r2SCAN run on indium gallium arsenide (InGa7As8) in No. 216 finished: isochoric specific heat capacity (298 K) = 0.310 J/(g K)
r2SCAN run on cobalt niobium sulfide (CoNb4S8) in No. 194 finished: per cent change in a-axis length for a unit-cell volume change of 1 per cent = 0.22, percent change in lattice parameter c per 1% change in volume = 0.56
r2SCAN run on Ca4Ti3O10 in Pbca finished: highest polar longitudinal optical phonon frequency = 801 cm^-1
r2SCAN run on A15 Mo3Pt in Pm-3n, Pt 4f core level, reference: platinum, in space group 225 finished: E_B referred to the Fermi level = 72.08 eV, core-level ΔE_b = 1.01 eV, ΔBE (initial-state contribution) = 0.66 eV, screening contribution to ΔE_B = 0.35 eV